r2SCAN+rVV10 gives Pd₃InSn₂ (space group Cmmm) a mean atomic volume of 20.1 Å3/atom.